CoPtNi4Al8 [P2/m]
functional: DFT (r2SCAN)
mean distance from the Pt site to its 14 nearest neighbours: 2.675 Å